First-principles data

Q: What does r2SCAN+rVV10 give for the 189Os Mössbauer spectrum of Ag2 Br8 Os1 Rb1 in P-1, triclinic?
A: The quadrupole coupling (Os) is 11.12 mm/s, the field gradient Vzz (Os) is 15.6 ×10²¹ V/m² and the field gradient's asymmetry (Os) is 0.09.

Q: What does r²SCAN give for the 189Os Mössbauer spectrum of Ga1 O6 Os1 Sr1 in P312, trigonal?
A: The quadrupole coupling (Os) is -24.87 mm/s, the field gradient Vzz (Os) is -34.9 ×10²¹ V/m² and the field gradient's asymmetry (Os) is 0.19.

Task: estimate the r²SCAN result for the 189Os Mössbauer spectrum of Os2 Si2 Tb1 in I4/mmm, tetragonal.
Answer: quadrupole coupling (Os) 12.78 mm/s, field gradient Vzz (Os) 17.9 ×10²¹ V/m² and field gradient's asymmetry (Os) 0.00

Task: estimate the r2SCAN+rVV10 result for the 189Os Mössbauer spectrum of Ag1 Br6 Cs1 Os1 in P312, trigonal.
Answer: quadrupole coupling (Os) -24.47 mm/s, field gradient Vzz (Os) -34.4 ×10²¹ V/m² and field gradient's asymmetry (Os) 0.00

Task: estimate the r²SCAN result for the 189Os Mössbauer spectrum of Gd1 O6 Os1 Ra2 in Fm-3m, cubic.
Answer: quadrupole coupling (Os) 0.21 mm/s, field gradient Vzz (Os) 0.30 ×10²¹ V/m² and field gradient's asymmetry (Os) 0.00

Task: estimate the r²SCAN result for the 189Os Mössbauer spectrum of Os3 Pu2 Si1 in R-3m, rhombohedral.
Answer: quadrupole coupling (Os) -16.34 mm/s, field gradient Vzz (Os) -22.9 ×10²¹ V/m² and field gradient's asymmetry (Os) 0.70

Task: estimate the r²SCAN result for the 189Os Mössbauer spectrum of CaOsO3 in Pnma.
Answer: quadrupole coupling (Os) -7.67 mm/s, field gradient Vzz (Os) -10.8 ×10²¹ V/m² and field gradient's asymmetry (Os) 0.62

Task: estimate the r²SCAN result for the 189Os Mössbauer spectrum of double perovskite NaLa2OsO6.
Answer: quadrupole coupling (Os) 1.79 mm/s and field gradient Vzz (Os) 2.52 ×10²¹ V/m²

Q: What does r²SCAN give for the 189Os Mössbauer spectrum of K3 Na1 O8 Os2 in P-3m1, trigonal?
A: The quadrupole coupling (Os) is -3.36 mm/s, the field gradient Vzz (Os) is -4.72 ×10²¹ V/m² and the field gradient's asymmetry (Os) is 0.01.

Q: What does r²SCAN give for the 189Os Mössbauer spectrum of Mn1 Na2 O6 Os1 in I4/m, tetragonal?
A: The quadrupole coupling (Os) is -3.66 mm/s, the field gradient Vzz (Os) is -5.14 ×10²¹ V/m² and the field gradient's asymmetry (Os) is 0.00.

Task: estimate the r²SCAN result for the 189Os Mössbauer spectrum of Tb3Os in Pnma.
Answer: quadrupole coupling (Os) 10.13 mm/s, field gradient Vzz (Os) 14.2 ×10²¹ V/m² and field gradient's asymmetry (Os) 0.02

Q: What does r²SCAN give for the 189Os Mössbauer spectrum of Na2 O6 Os1 Rb2 in C2/m, monoclinic?
A: The quadrupole coupling (Os) is 2.67 mm/s, the field gradient Vzz (Os) is 3.75 ×10²¹ V/m² and the field gradient's asymmetry (Os) is 0.38.